formula; symmetry; system; theory; cell volume per atom [Å^3/atom]
HfTi7Si8; Pmmm; -1.6% uniaxial strain along [010]; PET-MAD-S 1.6 (machine-learned potential); 14.8